When N replacing O near the interface of an amorphous Al₂O₃ layer on amorphous In₃GaZn₂O₈ (layer: amorphous In₃GaZn₂O₈, distance from interface 1: 2.4 Å, bonded atoms: 2 Ga + 1 Zn) is calculated with r²SCAN (remark: one site in one model; one charge is only metastable; the glass itself may hold the carrier; includes a wider rearrangement of the stack; not converged with the cell's size; the same calculation in HSE06 missed its lab check), the (+2/+1) charge transition level above the VBM of amorphous In₃GaZn₂O₈ is 1.32 eV.